crystal & case & functional & remark & base-10 logarithm of the first-order rate constant in s⁻¹ for reaction of the adsorbed reactant at 25 °C & base-10 logarithm of the first-order rate constant in s⁻¹ for reaction of the adsorbed reactant at 250 °C & base-10 logarithm of the first-order rate constant in s⁻¹ for reaction of the adsorbed reactant at 600 °C \\
\hline
Ge(100)-(2×1), with one H on each dimer atom & etch step (*Ge)2(*GeH)GeF + HF(g) + H2O(g) → (*Ge)2GeF2 + *GeH2 + H2O(g) (HF breaking the Ge-Ge dimer bond, with H2O as the proton's relay), 1.28 nm² cell & transition-state theory on rev-vdW-DF2//r2SCAN+rVV10 & r2SCAN+rVV10 missed its lab check on barriers & -8.2 & 0.5 & 5.2 \\